Computed values

crystal  case  functional  result
GaN  Sc–vacancy complex (ScGa–VGa), charge -2, spin 1/2, about C1 symmetry, nucleus: Ga with 4 N at 1.92 to 1.96 Å, 1.92 Å from the atom with the most spin, the lower in isotropic coupling's size of 2 such  HSE06  ⁶⁹Ga quadrupole coupling constant 14.5 MHz; quadrupole asymmetry parameter 0.16; net spin within the atom's Voronoi cell -0.005 electrons; s-projected spin magnetization within the atom's PAW sphere -0.006 electrons; PAW-sphere p spin population of the atom -0.011 electrons; atomic d spin population ρ<sub>d</sub> (PAW sphere) 0.009 electrons
monoclinic Ga<sub>2</sub>O<sub>3</sub>  Si–Ti complex (SiGa–TiGa), charge +1, spin 1/2, on the Ga site with 4 O at a mean 1.84 Å and the Ga site with 6 O at a mean 2.00 Å, about Cs symmetry, nucleus: Ga with 4 O at 1.83 to 1.87 Å, 3.46 Å from the atom with the most spin, mean of 2 alike  DD-PBE0 on HSE06 geometries  ⁶⁹Ga quadrupole coupling constant 14.2 MHz; net spin within the atom's Voronoi cell 0.000 electrons